DFT results

We ran r²SCAN on CdZnBeTe₃ in Cc, #9 and found that its theoretical band gap is 2.05 eV. We ran PBEsol on hexagonal NiSe in P63/mmc and found that its theoretical band gap is 0.00 eV.